Simulation summary

Calculations on Si: silicon with 3 Si added, in charge state +2, structure ec8834 with PBEsol yield a total energy change from the initial state of 0.30 eV.
With PBEsol, we obtain for HfO2: monoclinic HfO2 with 2 O added, in charge state −2, structure 66d3e3 a total energy change from the initial state of -0.16 eV.